Simulation summary

* AlB2-type tantalum diboride, (11-22) face: r²SCAN surface formation energy 1.71 J/m^2
* Mn4TiSc (No. 160), (02-21) face: r²SCAN surface formation energy 1.69 J/m^2
* CaSiO3 (monocalcium silicate) (No. 15), (110) face: r²SCAN surface formation energy 0.82 J/m^2
* AlCuSi2N4 (No. 82), (110) face: r²SCAN surface formation energy 3.17 J/m^2
* AlCu3Ti2 (No. 194), (10-13) face: r²SCAN surface formation energy 1.98 J/m^2
* WCoBe (Imma), (011) surface: r²SCAN surface formation energy 3.14 J/m^2
* Ca6Mg3Al (P21/m), (31-1) surface: r²SCAN surface formation energy 0.63 J/m^2
* Rh4Mn3Ge (No. 166), (0001) face: r²SCAN surface formation energy 1.79 J/m^2
* Co2Zr6C5N (No. 47), (120) face: GGA-PBEsol surface formation energy 1.76 J/m^2
* Ti12Mn12C5 (F-43m), (331) surface: r²SCAN surface formation energy 2.38 J/m^2
* Nb5Mn2O4 (No. 139), (101) face, spin-restricted: r²SCAN surface formation energy 2.41 J/m^2
* Ga2GeS (No. 122), (110) face: r²SCAN+rVV10 surface formation energy 0.79 J/m^2
* VBO4 (No. 20), (101) face: r²SCAN surface formation energy 0.32 J/m^2
* Fe3Sc2Si (No. 194), (20-23) face: GGA-PBEsol surface formation energy 2.35 J/m^2
* Sr3As4O12Br2 (No. 147), (0001) face: r²SCAN+rVV10 surface formation energy 0.08 J/m^2
* NiCrSm2Si4 (No. 59), (012) face: r²SCAN surface formation energy 1.60 J/m^2